With r2SCAN with independent particles and HSE06's gap, we obtain for the magnesium gold tantalum oxide Mg2AuTaO6 (P2_1/m) (gap: HSE06, wavelength: 589, thickness: 500) a polarization anisotropy of the absorption onset of 0.23 eV, an α at λ = 589 nm of 0.00 per μm, a theoretical maximum solar cell efficiency for a film 500 nm thick of 4.4 % and a high-frequency dielectric constant ε∞ in the independent-particle approximation of 4.87. Calculations on the scandium iridium oxide Sc2IrO6 (P4_2/mnm) with r2SCAN yield a r2SCAN BTE mean free path Λ50 at 50% thermal conductivity accumulation at 300 K of 66.0 nm and a four-phonon (4ph) share of scattering among the phonons responsible for heat transport at 300 K from the Peierls–Boltzmann equation in r2SCAN of 4.0 %. With HSE06, we obtain for ZnLaPO (P4/nmm) a formation energy from the elements of -2.01 eV per atom. With the bands' velocities (r2SCAN, with PBEsol's spin-orbit correction), we obtain for Si5Te6 (R-3m) a Drude plasma frequency from r2SCAN, SOC-corrected where applicable of 2.79 eV. Calculations on monoclinic TaInO4 with DD-r2SCANH with spin-orbit coupling yield a calculated band gap of 6.22 eV. Calculations on the (0001) surface of Sc2GeTe4 (R-3m) with r2SCAN+rVV10 yield an E_surf of 0.15 J/m2. With r2SCAN+rVV10, we obtain for CdCu2GeTe3Se (Cm) a density of 5.99 g cm⁻³, an energy above the lowest-energy combination of other phases of 24 meV atom⁻¹ and a cohesive energy of 3.21 eV per atom. Calculations on the magnesium boride MgB4 (Pnma) with Boltzmann equation in the hybrid HSE06 yield a κC/(κP + κC) at 300 K (phonon BTE, HSE06) of 3.62 %, a ratio of largest to smallest principal lattice thermal conductivity at 300 K from the phonon Boltzmann equation at the HSE06 level of 1.35, a phonon thermal conductivity κph in the direction where it is lowest, from the Boltzmann equation with HSE06 at 300 K of 13.16 W/m·K, a phonon ⟨Γ/ω⟩ at 300 K (HSE06, BTE) of 1.07 % and a Tr(κph)/3 at 300 K at the HSE06 level of 14.97 W/m·K.